Computed values

bulk BP (F-43m) in which 1.56% of the boron sites are occupied by carbon (impurity density 6.7×10²⁰ cm⁻³), periodic dopants in the neutral charge state, lattice vectors of the r2SCAN-relaxed undoped host, spin-orbit effects omitted / TASK on r2SCAN geometries (remark: the same calculation in HSE06 missed its lab check; the mass is rough, as the band is strongly mixed) / optical effective mass of the electrons 0.352 m_e / unscreened plasma energy 1.62 eV